Simulation summary

We ran GGA-PBE on monoclinic CuFeO₃Sr (#10) and found that its total magnetic moment per atom is 0.5 μB/atom. When trigonal CdH₂O₂ (#164) is calculated with GW (G0W0@PBE), the calculated direct gap Eg,dir is 3.990 eV. When trigonal GaN₃Y₂ (#156) is calculated with WC, the hole effective mass (harmonic mean over directions) is 1.885 m₀. When orthorhombic AsCaHgI (#25) is calculated with GGA-PBE (remark: doubtful), the hole effective mass (harmonic mean over directions) is 1.869 m₀.